Computed values

Calculations on antipolar orthorhombic (Pbca) HfO2 with Si on 6.25% of the cation sites and uncompensated vacancies on 1.56% of the O sites (stress-free, one quasi-random Hf30Si2O63 cell) with r2SCAN (remark: not checked against measurements) yield a short lattice constant of the pseudocubic cell of 4.996 Å, a bpc (apc ≤ bpc ≤ cpc) of 5.068 Å and a longest pseudocubic lattice parameter of 5.211 Å.
With LDA, we obtain for monoclinic P21/c HfO2 with 3.12% cation-site Ca doping and 1.56% of O sites vacant for charge compensation (coherent with the (001) plane of the polar phase at +1% biaxial strain, in its own most stable orientation, one SQS supercell (Hf31CaO63)) (remark: not checked against measurements) a short lattice constant of the pseudocubic cell of 5.030 Å, a bpc (apc ≤ bpc ≤ cpc) of 5.182 Å and a longest pseudocubic lattice parameter of 5.237 Å.